Within RPBE, Mo at the [1-210](20-21) STGB in hcp Ru (tilt axis [1-210], boundary plane (20-21)) (one solute atom per 0.72 nm²) (remark: only its sign in r2SCAN was checked against measurements) is found to have a Rice-Wang change in cleavage work per impurity atom (negative when embrittling), impurity left in place on cleavage of 0.19 eV.
the fourth transition state in the aqueous cleavage of the Si-N bond of Si(NH2)3-N(CH3)SiH3 (a cluster model of SiCN) by water (helped by H3PO4) (3 further explicit waters, etchant at 1 mol/L, associative path; at this point: Si-O forms) was studied in ωB97M-V/SMD//B3LYP-D4, where its Si(central)–N(leaving) Wiberg index equals 0.80, its intrinsic atomic orbital (IAO) charge on the Si center equals 1.75 e, its partial charge on the leaving nitrogen from intrinsic atomic orbital analysis equals -1.02 e and its Wiberg bond order (WBO) of the forming silicon–oxygen bond equals 0.04.
Within r²SCAN, Ir (Fm-3m) (in uniaxial strain normal to (111), lateral lattice held) (remark: past the first instability in r2SCAN) is found to have a deformation energy ΔE at 9% strain in tension of 204.0 meV/atom, a deformation energy ΔE at 12% strain in tension of 330.4 meV/atom, a deformation energy ΔE at 15% strain in tension of 468.8 meV/atom, a deformation energy ΔE at 18% strain in tension of 611.4 meV/atom, a deformation energy ΔE at 21% strain in tension of 753.3 meV/atom and a deformation energy ΔE at 24% strain in tension of 891.9 meV/atom.
Within r²SCAN+rVV10, one He atom in porous organosilicate glass (SiCOH) with two methyl groups to three Si (modelled as Si27C18O45H54) (at one cell's bottleneck, centred 2.95 Å from the nearest atom of the undisturbed glass, closest contact He to H 2.98 Å, at the transition state) (remark: the glass is a bond-switching model; the top is approximate, as no saddle converged) is found to have a net charge on the He atom by Bader partitioning of 0.00 e, a maximum displacement d_max of any glass atom of 0.06 Å and a glass strain energy of 0.00 eV.
Within r²SCAN with semicore states, a Ga atom (bonded to 5 O at 1.88 to 2.04 Å) (the higher in coupling of 2 such) in non-crystalline In–Ga–Zn oxide with [In]:[Ga]:[Zn] = 1:2:1 (defect-free, quenched sample 4) (remark: such values missed their lab check; a learned potential made the glass) is found to have a ⁷¹Ga quadrupolar coupling constant C_Q of 16.3 MHz.
Within r²SCAN+rVV10, the reaction EtI → C2H5* + I* (EtI = iodoethane) on pristine W(110) (1.13 nm² cell) (remark: not checked against measurements) is found to have a final-state energy with products adsorbed, relative to reactants at infinite separation of -3.79 eV.
Within scalar-relativistic MP2, the Cr–Pb pair (neutral atoms, isolated) (lowest electronic state found, relative to the separate atoms) (remark: not checked against measurements; less sure, as one determinant describes the pair poorly) is found to have an interaction energy at a separation of 0.5 Å of 2532.8 eV.
Within r²SCAN ΔSCF, a Ga atom (neighbours O at 1.79, 1.85, 1.86 and 1.89 Å; nearest metal Zn at 2.83 Å; 3.77 Å from the defect) at interstitial H (charge +1; as a hydroxyl; nearest metals Ga at 2.4 Å, Zn at 2.4 Å, Zn at 2.5 Å, Zn at 2.8 Å and Ga at 2.9 Å) in amorphous-phase InGaZnO4 (remark: not checked against measurements; a learned potential made the glass; without the cell's charged background, about 0.2 eV higher per unit of positive charge) is found to have a Ga 2p binding energy relative to the average for gallium in the defect-free film of 0.41 eV.